Computed values

The complex formed by a P-for-Ge substitution and an Al-for-Ge substitution in alpha-quartz germanium dioxide (charge 0, C1 symmetry, local vibrational mode: the 10th highest of 12, in a phonon gap) was studied in r²SCAN, where its mode kinetic energy fraction on the smaller contributor of 2 nearby Ge atoms equals 0.06, its proportion of the vibrational mode's kinetic energy carried by an O neighbour 1.73 Å away from the Al of the defect (greater share of 2 such neighbours) equals 0.06, its fraction of the mode's kinetic energy localized on the defect's Al atom equals 0.04 and its fraction of the mode's kinetic energy on an O atom 1.73 Å from the defect's Al (smaller fraction of 2 such atoms) equals 0.02. Within r²SCAN+rVV10, a Cl atom (bonded to Cl) of intact adsorbed Cl2 on hydroxylated wurtzite ZnO(0001), with 5.6 bridging OH per nm² (coverage 0.92 per nm²) (remark: the slab has an unscreened polarization field; partly dissociated, with a bond stretched by over 18%; at best metastable, as a reacted form is lower; a bond of the surface opens) is found to have a Cl–Cl bond length of 2.38 Å and a height above the topmost non-hydrogen atom of the adsorbate-free surface of 1.2 Å. The complex formed by a vacant C site and a F-for-C substitution in 4H-silicon carbide (both defects at cubic (k) sites of the C sublattice, net magnetic moment 0 μB at q = +3 and 1 μB at q = +2, not the lowest-energy form but a metastable one at q = +3) was studied in HSE06, where its ε(2+/3+) − E_v equals 0.94 eV and its E_c − ε(2+/3+) equals 2.20 eV. Within PBEsol, the band of the Si-N stretch of N bonded to three Ga and Si (mixed with the symmetric Ga-N stretch of N bonded to three Ga and Si; one mode per cell) at the reacting site after the step SiMe3(NMe2) → SiMe3* + NMe2* on clean GaN(10-10) slab (1.0 nm² surface cell) (remark: not checked against measurements; the product may have lower forms) is found to have an out-of-plane IR intensity per cell of 43 km/mol. An H atom (neighbours Ga at 1.60 Å (which has 4 O); nearest O at 2.34 and 2.55 Å) at interstitial H (charge -1; as H on metal; nearest metals Ga at 1.6 Å, Ga at 2.9 Å, In at 2.9 Å, In at 3.0 Å and Ga at 3.2 Å) in a-InGaO (In:Ga = 3:1) was studied in LAK on r²SCAN geometries (remark: such values missed their lab check, which had only other elements; a learned potential made the glass; usually not the lowest form at this charge), where its quadrupolar coupling C_Q(²H) equals 0.061 MHz and its quadrupole asymmetry parameter η equals 0.07. Within HSE06-D3(BJ)//r²SCAN+rVV10, the reaction SiH2Cl* → SiHCl* + H* (decomposition of an adsorbed fragment; the group's H moves to a surface Ge atom that is three or more bonds from its site, and its Si atom bonds to a surface Ge atom that is two bonds from its site) at the two atoms of one dimer (Ge-SiH2Cl and Ge-Cl) on otherwise clean germanium (001)-(2×1) surface (2.56 nm² supercell) (remark: r2SCAN+rVV10 missed its lab check on barriers; a higher saddle may lie on the way; a state with two lone dangling bonds may have a lower, spin-polarized form; other bonds change too; the reference surface relaxed to a lower form) is found to have an E_act of 1.44 eV and an activation energy of the reverse reaction of 0.94 eV. CH3CH(CH3)O(ads) → CH3C(CH3)O(ads) + H(ads) on C54-TiSi2(131) (Si/Ti termination, a < b < c) was studied in harmonic transition-state theory on optB88-vdW//rev-vdW-DF2 (remark: the same calculation in rev-vdW-DF2 missed its lab check on barriers), where its log₁₀ of the forward rate constant k_f (s⁻¹) at 200 °C equals 2.5, its log₁₀ of the forward rate constant k_f (s⁻¹) at 300 °C equals 4.3, its log₁₀ of the forward rate constant k_f (s⁻¹) at 400 °C equals 5.6 and its log10(k_rev/s⁻¹) at 300 °C, per site at unit coverages equals 8.1. Within PBEsol, the band of the symmetric W-O stretch of O bonded to Mo and three W (one mode per cell) at the reacting site after the step MoO2Cl* → MoO2* + Cl* (earlier: MoO2Cl2 dissociates at its bond to Cl) on clean W(110) surface (1.1 nm² surface cell) (remark: not checked against measurements; other bonds also changed, which the equation doesn't show; the product may have lower forms) is found to have an out-of-plane IR intensity per cell of 1.0 km/mol.